Simulation summary

formula & space group & case & method & remark & log₁₀ D (D in m²/s) at 100 °C & log₁₀ D (D in m²/s) at 400 °C & log₁₀ D (D in m²/s) at 800 °C & Arrhenius activation energy Ea of diffusion at 400 °C [eV] & common logarithm of the diffusion frequency factor D₀ in m²/s at 400 °C \\
\hline
pentatitanium trisilicide & P6_3/mcm & N_{i} migration, in the slowest direction, within the (001) plane & PBEsol + harmonic transition-state theory on rescaled r²SCAN geometries and vibrations & not checked against measurements & -65.1 & -38.5 & -26.1 & 4.42 & -5.4 \\